Computed values

Compound & Space group & Method & Volume [Å³ per atom] \\
\hline
Mg₃S₂Se & Cm & DFT (LDA) & 24 \\